First-principles data

r2SCAN+U predicts that CdMnO2 in #166 has a net spin moment of 0.00 μB/atom. DFT (r2SCAN) gives RbAgPd2F6 in R32 a maximum local moment m_max of 1.25 μ_B, a saturation magnetic polarisation J_s of 0.00 T and a ferromagnetic stabilization energy relative to the lowest competing magnetic order of -278 meV per magnetic atom. DFT (r2SCAN) predicts that lithium thioantimonate in #215 has a ΔH_f of -0.90 eV atom⁻¹. DFT (r2SCAN) gives BaCrMn3As3 in Cmme a mass per unit volume of 5.64 g/cc, a formation energy ΔE_cp relative to the most competing phases of 31 meV atom⁻¹ and a cohesion energy of 3.69 eV atom⁻¹.